DFT results

[r2SCAN+U] Fe(NH3)2PO4 [P21/c]: valence-band separation Ev1 − Ev2 within the VBM spin channel = 0.00 eV
[r²SCAN] LaNiAl₄ [Pmma, no. 51]: Im ε_inter at ħω = 0.5 eV = 61, Im ε_inter at ħω = 0.75 eV = 36, Im ε_inter at ħω = 1 eV = 33, Im ε_inter at ħω = 1.25 eV = 32, Im ε_inter at ħω = 1.5 eV = 35, Im ε_inter at ħω = 2 eV = 30
[r2SCAN+rVV10] Ag2CdSiSe4 [I-42m]: mh* (ab plane) = 0.63 m₀, mh* (∥ c) = 21 m₀
[r²SCAN] Y₄Mg₇Si₆ [C2/m, no. 12]: Y-4d N(EF) per eV per Y atom = 1.00, Si-3p N(EF) per eV per Si atom = 0.18
[r²SCAN] Rb₂NaGdF₆ [Fm3̄m, no. 225]: C11 = 80.7 GPa, C12 = 19.5 GPa, C44 = 16.6 GPa
[r2SCAN+U] Mn5(HPO4)2(PO4)2·4H2O [C2/c]: B0 = 82 GPa
[r2SCAN+rVV10] vanadium oxytrifluoride (VOF₃) [P2₁/c, no. 14]: density-of-states mass of conduction electrons = 16 m₀, effective density of states for electrons at T = 300 K = 1.6e+21 per cm³, ΔE to next CB = 0.00 eV, mh* = 12 m₀, hole DOS mass mdh = 13 m₀, effective DOS Nv (T = 300 K) = 1.1e+21 per cm³
[r2SCAN+U] TlBa₂Cr₂F₁₁ [I4/mmm, no. 139]: Bader volume averaged over Tl sites = 33.3 Å³, Bader volume averaged over Ba sites = 22.5 Å³, Bader volume averaged over Cr sites = 7.4 Å³, Bader volume averaged over F sites = 14.7 Å³